Simulation summary

At the r2SCAN level, Sc5PdAg4 in P4/mmm shows a formation energy of -0.39 eV/atom.